First-principles data

When a neutral gold vacancy defect (Vac(Au)) (site 5 of 5) in In6Au5Sb4 in No. 1 (30-atom cell, from the pure elements) is calculated with optPBE-vdW (remark: doubtful: it includes the strain energy of another functional's geometry), the defect formation energy is 0.53 eV.
When KBr3 in No. 166 is calculated with HSE, the computed maximum bandgap in the neighbourhood of the Fermi energy is 3.113 eV and the computed electronic gap between occupied and empty levels is 3.113 eV.
We ran r²SCAN on a neutral potassium vacancy defect (Vac(K)) in PdKRbBr4 in No. 47 (28-atom cell) and found that its net spin magnetic moment per cell is 1 μB and its maximum atom-resolved spin moment is 0.122 μB.
We ran mBEEF on a Heusler AlPd2Sc(1 1 0) slab in No. 225 (6.7 Å film) (remark: doubtful: it includes the strain energy of another functional's geometry) and found that its specific surface energy is 1.32 J/m^2.